Experiment gives unstrained InN (zincblende, F-43m) a band gap of 0.61 eV (direct). vdW-DF3-opt1 predicts that cubic indium mononitride (ε_biax = +1.2% in the (001) plane) has a calculated band gap of 0.00 eV.
DFT-HSE06 gives Ga3 Ru2 (space group No. 139) a density of states within about 0.2 eV of the Fermi level of 0.259 states/eV per atom.
DFT (LDA) gives K1 Li2 Rb1 Se2 (space group No. 99) a volume of 23.5 Å³ per atom.
DFT-PBEsol predicts that N1 Ti1 V1 (space group No. 123) has a resistivity times mean free path, ρλ (mean over directions) of 8.670 10⁻¹⁶ Ω m², a resistivity times mean free path, ρλ (in the basal plane) of 8.759 10⁻¹⁶ Ω m², a resistivity times mean free path, ρλ (along c) of 8.498 10⁻¹⁶ Ω m², a Poisson's ratio (Hill average) of 0.342, a longitudinal speed of sound in a polycrystal of 8.049 km/s and a transverse speed of sound in a polycrystal of 3.944 km/s.
r2SCAN+SOC gives ordered Sn₀.₁₂₅Ge₀.₈₇₅ (space group No. 121) (remark: doubtful: it includes the strain energy of another functional's geometry) a formation energy of 0.02 eV per atom.
DFT-PBEsol predicts that Ca3Li2Zn2P4 (space group P-3m1) has a bulk modulus of 62 GPa.
DFT-PBEsol predicts that H6 Rh1 Sc1 (space group No. 166) has a lowest optical phonon at the zone centre (negative if imaginary) of 40.22 cm⁻¹.
DFT-r2SCAN gives Mo3Ru (space group P4/mmm) (on the lattice of Ta3Ru) a mean distance to the nearest neighbour of 2.782 Å and a mean distance from the Mo site to its first shell of neighbours of 2.935 Å.
SG4 gives In4 La4 S1 Se1 (space group No. 12) a calculated band gap of 0.00 eV.
SevenNet-0 (machine-learned potential) predicts that Zr5TiO3 (space group P31m) has a transverse speed of sound in a polycrystal of 2.387 km/s and an elastic Debye temperature of 327.1 K.
DFT-HSE06 predicts that H4 La4 S2 Se1 Te1 (space group No. 12) (remark: doubtful: it includes the strain energy of another functional's geometry) has an energy of mixing from La2STeH2 and La2SSeH2 in the P-3m1 structure of 11.14 meV/atom.
DFT-PBEsol predicts that Ba1 P2 Pd2 (space group No. 139) has a volume of 20.1 Å³ per atom.
SCAN+rVV10 predicts that Al2 Mg6 N1 (space group No. 225) (at the lattice parameters of Mg₆Ga₂N) has a density of states within about 0.2 eV of the Fermi level of 0.421 states/eV per atom.
DFT-PBEsol predicts that Ir1 Nb2 Pd1 (space group No. 123) has a calculated band gap of 0.00 eV.
r2SCAN+rVV10 predicts that Al1 Cu1 Rh2 (space group No. 123) has a formation energy of -0.56 eV per atom.
M06 gives Cd3 S1 Se4 Zn2 (space group No. 44) (ε_biax = +1.5% in the (001) plane) (remark: doubtful: the k-mesh, or the interpolation on it, may be too coarse) a calculated band gap of 2.14 eV.